DFT results

Q: What does transition-state theory on r²SCAN+rVV10 give for the etch step (*Si)3Si(CH3) + H2O(g) → (*Si)3Si(OH) + CH4(g) (H2O replacing CH3) on Si(111), with one CH3 on each top Si atom (surface area of 1.15 nm² per cell) (remark: this method missed its lab check on barriers)?
A: The log10 r (r in s⁻¹ per free site) from the gas phase at 1 Torr, 25 °C is -40.9, the log10 r (r in s⁻¹ per free site) from the gas phase at 1 Torr, 250 °C is -22.5, the log10 r (r in s⁻¹ per free site) from the gas phase at 1 Torr, 600 °C is -12.5 and the log10 of the rate coefficient in s⁻¹ for crossing the activation barrier from the adsorbed state, 25 °C is -34.3.

Q: What does transition-state theory on ωB97M-V//r²SCAN+rVV10 give for the etch step (*Si)2(*SiH)GeH + H2O(g) → (*Si)2GeH(OH) + *SiH2 (H2O breaking the Ge-Si dimer bond) on Si0.5Ge0.5(100)-(2×1), with one H on each dimer atom (at a site where one Ge atom starts bonded to H at 1.54, Si at 2.40, Si at 2.41, Si at 2.44 Å, 1.22 nm² cell) (remark: r2SCAN+rVV10 missed its lab check on barriers; one random arrangement of the alloy)?
A: The log10 r (r in s⁻¹ per free site) from the gas phase at 1 Torr, 25 °C is -22.8, the log10 r (r in s⁻¹ per free site) from the gas phase at 1 Torr, 250 °C is -11.7, the log10 r (r in s⁻¹ per free site) from the gas phase at 1 Torr, 600 °C is -5.7, the log10 of the rate coefficient in s⁻¹ for crossing the activation barrier from the adsorbed state, 25 °C is -17.3 and the log10 of the rate coefficient in s⁻¹ for crossing the activation barrier from the adsorbed state, 250 °C is -4.8.

Task: estimate the transition-state theory on rev-vdW-DF2//r²SCAN+rVV10 result for the reaction O-H* + Si2H6 → O-SiH2(SiH3)* + H2 (first ligand exchange) on (101)-oriented alpha-cristobalite SiO2 with a silanol number of 4.9 OH/nm2 (all single silanols) (in-plane supercell area of 1.63 nm²) (remark: r2SCAN+rVV10 missed its lab check on barriers).
Answer: log10 of the barrier-crossing rate in s⁻¹ per vacant site from the gas phase at 100 °C and 1 Torr -15.6, log10 of the barrier-crossing rate in s⁻¹ per vacant site from the gas phase at 200 °C and 1 Torr -12.0, log10 of the barrier-crossing rate in s⁻¹ per vacant site from the gas phase at 300 °C and 1 Torr -9.6, log10 of the barrier-crossing rate in s⁻¹ per vacant site from the gas phase at 400 °C and 1 Torr -8.0, log10(kf/s⁻¹) at 100 °C starting from the adsorbed pre-reaction complex -9.2 and log10(kf/s⁻¹) at 200 °C starting from the adsorbed pre-reaction complex -4.8